Computed values

With AMSET without the carriers' screening of phonons (r²SCAN's bands fitted to HSE06's, with spin-orbit coupling), we obtain for wurtz-stannite AgCd2GaS4 a mobility of electrons at 600 K by AMSET of 79 cm²/(V s), a peak power factor with electrons at 600 K by AMSET of 3.5 μW/(cm K²), a Seebeck coefficient with 10¹⁹ electrons per cm³ at 600 K by AMSET of -183 μV/K, a peak figure of merit with electrons at 600 K for an assumed lattice of 0.18, a mobility of electrons at 600 K by AMSET along the second-best axis of 76 cm²/(V s) and a rate at which polar phonons scatter electrons in the pure crystal at 600 K of 104.7 per ps. With AMSET without the carriers' screening of phonons (r²SCAN's bands fitted to HSE06's, with spin-orbit coupling), we obtain for BeCdGe2P4 (space group I-4, No. 82) a mobility of electrons at 600 K by AMSET of 167 cm²/(V s), a Seebeck coefficient with 10¹⁹ electrons per cm³ at 600 K by AMSET of -349 μV/K, a mobility of electrons at 600 K by AMSET along the second-best axis of 175 cm²/(V s), a rate at which polar phonons scatter electrons in the pure crystal at 600 K of 24.7 per ps, a share of polar phonons in the pure crystal's scattering of electrons at 600 K of 92 % and a conductivity with 10¹⁹ electrons per cm³ at 600 K by AMSET of 158 S/cm. Calculations on copper magnesium tin sulfide (space group I-42m, No. 121) with AMSET without the carriers' screening of phonons (r²SCAN's bands fitted to HSE06's, with spin-orbit coupling) yield a mobility of electrons at 600 K by AMSET of 125 cm²/(V s), a peak power factor with electrons at 600 K by AMSET of 6.1 μW/(cm K²), a Seebeck coefficient with 10¹⁹ electrons per cm³ at 600 K by AMSET of -206 μV/K, a peak figure of merit with electrons at 600 K for an assumed lattice of 0.30, a mobility of electrons at 600 K by AMSET along the second-best axis of 118 cm²/(V s) and a rate at which polar phonons scatter electrons in the pure crystal at 600 K of 49.5 per ps. Calculations on wurtz-stannite Ag2CdGeS4 (temperature: 600, bands: hse06, carriers: electrons, doping: 19) with AMSET without the carriers' screening of phonons (r²SCAN's bands fitted to HSE06's, with spin-orbit coupling) yield a mobility of electrons at 600 K by AMSET of 80 cm²/(V s), a mobility of electrons at 600 K by AMSET along the second-best axis of 80 cm²/(V s), a share of polar phonons in the pure crystal's scattering of electrons at 600 K of 93 %, a rate at which polar phonons scatter electrons in the pure crystal at 600 K of 95.2 per ps, a mobility with 10¹⁹ electrons per cm³ at 600 K by AMSET of 63 cm²/(V s) and a conductivity with 10¹⁹ electrons per cm³ at 600 K by AMSET of 101 S/cm. With AMSET without the carriers' screening of phonons (r²SCAN's bands fitted to HSE06's, with spin-orbit coupling), we obtain for AgMgInSe3 (space group Cm, No. 8) a mobility of electrons at 600 K by AMSET of 120 cm²/(V s), a peak power factor with electrons at 600 K by AMSET of 4.3 μW/(cm K²), a Seebeck coefficient with 10¹⁹ electrons per cm³ at 600 K by AMSET of -169 μV/K, a peak figure of merit with electrons at 600 K for an assumed lattice of 0.21, a mobility of electrons at 600 K by AMSET along the second-best axis of 117 cm²/(V s) and a rate at which polar phonons scatter electrons in the pure crystal at 600 K of 81.4 per ps. With AMSET without the carriers' screening of phonons (r²SCAN's bands fitted to HSE06's, with spin-orbit coupling), we obtain for orthorhombic silver indium disulfide (temperature: 600, bands: hse06, carriers: electrons, doping: 19) a mobility of electrons at 600 K by AMSET of 107 cm²/(V s), a mobility of electrons at 600 K by AMSET along the second-best axis of 103 cm²/(V s), a share of polar phonons in the pure crystal's scattering of electrons at 600 K of 93 %, a rate at which polar phonons scatter electrons in the pure crystal at 600 K of 80.6 per ps, a mobility with 10¹⁹ electrons per cm³ at 600 K by AMSET of 80 cm²/(V s) and a conductivity with 10¹⁹ electrons per cm³ at 600 K by AMSET of 128 S/cm. Calculations on ordered ZnTe0.8S0.2 (space group I-4, No. 82) (temperature: 600, bands: hse06, carriers: electrons, doping: 19) with AMSET without the carriers' screening of phonons (r²SCAN's bands fitted to HSE06's, with spin-orbit coupling) yield a mobility of electrons at 600 K by AMSET of 208 cm²/(V s), a mobility of electrons at 600 K by AMSET along the second-best axis of 209 cm²/(V s), a share of polar phonons in the pure crystal's scattering of electrons at 600 K of 94 %, a rate at which polar phonons scatter electrons in the pure crystal at 600 K of 53.0 per ps, a mobility with 10¹⁹ electrons per cm³ at 600 K by AMSET of 142 cm²/(V s) and a conductivity with 10¹⁹ electrons per cm³ at 600 K by AMSET of 228 S/cm. With AMSET without the carriers' screening of phonons (r²SCAN's bands fitted to HSE06's, with spin-orbit coupling), we obtain for SrGeSe2 (space group P21/c, No. 14) (temperature: 600, bands: hse06, carriers: electrons, doping: 19) a mobility of electrons at 600 K by AMSET of 9 cm²/(V s), a mobility of electrons at 600 K by AMSET along the second-best axis of 7 cm²/(V s), a share of polar phonons in the pure crystal's scattering of electrons at 600 K of 94 %, a rate at which polar phonons scatter electrons in the pure crystal at 600 K of 265.3 per ps, a mobility with 10¹⁹ electrons per cm³ at 600 K by AMSET of 9 cm²/(V s) and a conductivity with 10¹⁹ electrons per cm³ at 600 K by AMSET of 14 S/cm. Calculations on ordered GaSb0.25As0.75 (space group P-43m, No. 215) with AMSET without the carriers' screening of phonons (r²SCAN's bands fitted to HSE06's, with spin-orbit coupling) yield a mobility of electrons at 600 K by AMSET of 1943 cm²/(V s), a Seebeck coefficient with 10¹⁹ electrons per cm³ at 600 K by AMSET of -107 μV/K, a mobility of electrons at 600 K by AMSET along the second-best axis of 1943 cm²/(V s), a rate at which polar phonons scatter electrons in the pure crystal at 600 K of 9.7 per ps, a share of polar phonons in the pure crystal's scattering of electrons at 600 K of 91 % and a conductivity with 10¹⁹ electrons per cm³ at 600 K by AMSET of 1117 S/cm. With AMSET without the carriers' screening of phonons (r²SCAN's bands fitted to HSE06's, with spin-orbit coupling), we obtain for LiSbTeO6 (space group P-31c, No. 163) a mobility of electrons at 600 K by AMSET of 11 cm²/(V s), a peak power factor with electrons at 600 K by AMSET of 1.5 μW/(cm K²), a Seebeck coefficient with 10¹⁹ electrons per cm³ at 600 K by AMSET of -257 μV/K, a peak figure of merit with electrons at 600 K for an assumed lattice of 0.08, a mobility of electrons at 600 K by AMSET along the second-best axis of 12 cm²/(V s) and a rate at which polar phonons scatter electrons in the pure crystal at 600 K of 356.5 per ps. Calculations on α-BaZn2As2 (space group Pnma) with AMSET without the carriers' screening of phonons (r²SCAN's bands fitted to HSE06's, with spin-orbit coupling) yield a mobility of electrons at 600 K by AMSET of 47 cm²/(V s), a peak power factor with electrons at 600 K by AMSET of 10.5 μW/(cm K²), a Seebeck coefficient with 10¹⁹ electrons per cm³ at 600 K by AMSET of -296 μV/K, a peak figure of merit with electrons at 600 K for an assumed lattice of 0.44, a mobility of electrons at 600 K by AMSET along the second-best axis of 22 cm²/(V s) and a rate at which polar phonons scatter electrons in the pure crystal at 600 K of 105.0 per ps. With AMSET without the carriers' screening of phonons (r²SCAN's bands fitted to HSE06's, with spin-orbit coupling), we obtain for CaCu2S2 (space group P-3m1, No. 164) a mobility of electrons at 600 K by AMSET of 74 cm²/(V s), a peak power factor with electrons at 600 K by AMSET of 4.5 μW/(cm K²), a Seebeck coefficient with 10¹⁹ electrons per cm³ at 600 K by AMSET of -207 μV/K, a peak figure of merit with electrons at 600 K for an assumed lattice of 0.22, a mobility of electrons at 600 K by AMSET along the second-best axis of 68 cm²/(V s) and a rate at which polar phonons scatter electrons in the pure crystal at 600 K of 87.8 per ps.